Computed values

When ordered Sc0.25In0.25Al0.5N in P1, triclinic (P1 site ordering, fraction of unlike pairs = 56%) is calculated with DFT (PBEsol) (remark: doubtful: it includes the strain energy of another functional's geometry), the ΔE_f is -1.3 eV per atom.

When PdCd2 in I4/mcm is calculated with DFT (r2SCAN) (remark: doubtful: it includes the strain energy of another functional's geometry), the ΔE_f is -0.3 eV per atom.

When Tl4PbTe3 in I4/mcm is calculated with DFT (PBEsol), the ΔE_f is -0.3 eV per atom.

When ZrSi2C2Sn in P3m1, trigonal is calculated with DFT (PBEsol), the ΔE_f is 0.3 eV per atom.

We ran DFT (PBEsol) on FeCo3PtNi3 in P-4m2 and found that its ΔE_f is 0.0 eV per atom.

We ran DFT (PBEsol) on SbTe in Fm-3m and found that its ΔE_f is 0.0 eV per atom.

We ran LAK on GeHf3O8 in P-4m2 (remark: doubtful: it includes the strain energy of another functional's geometry) and found that its ΔE_f is -3.2 eV per atom.

When ordered Ge0.5Si0.5O2 in P2_1, monoclinic is calculated with DFT (PBEsol), the ΔE_f is -2.2 eV per atom.

When Pb2ZrSnO6 in P4mm, tetragonal is calculated with DFT (PBE), the ΔE_f is -1.9 eV per atom.

When ZrTiInC in P-6m2 is calculated with rev-vdW-DF2 (remark: doubtful: it includes the strain energy of another functional's geometry), the ΔE_f is -0.7 eV per atom.

When ordered Hf0.5Zr0.5O2 in C2/m, monoclinic is calculated with DFT (PBE), the ΔE_f is -3.5 eV per atom.

When GaBP2 in P-4m2, tetragonal is calculated with optB88-vdW, the ΔE_f is -0.2 eV per atom.